Calculated properties

r2SCAN-D4/SMD//B3LYP-D4 gives the oxidation of the Si–Ge bond in SiH2(GeH3)-GeH3 (a cluster model of SiGe) by aqueous H2O2 in the presence of H3O⁺ (microsolvated by 3 additional waters, 1 M etchant with its components preassociated, oxidation in a single step) (remark: this method missed its lab check; ωB97M-V's barriers for Ge and SiGe are far above those from measured etch rates) a ΔG‡(25 °C, largest rise from reactants or any earlier minimum) of 96.8 kJ/mol and a log10 of the pseudo-first-order Eyring rate constant per bond in s⁻¹ at 25 °C and 1 mol/L preassociated etchant of -4.2.
HSE06 ΔSCF on r2SCAN+rVV10 geometries gives a surface N atom (bonded to 4 Al; 0.1 Å below the adsorbate-free surface's top heavy atom; one of 2 alike) beside reacted WF6 (split into F4W (on Al and N) and 2 × F (on Al)) on clean AlN(10-10) (at a coverage of 1.08/nm²) (remark: its lab check passed, but had no case like this; other products may be lower) an E_B(N 1s) (adsorbate-free surface E_vac = 0, calibrated to one experimental line) of 400.93 eV and a N 1s CLS relative to the substrate component of -0.19 eV.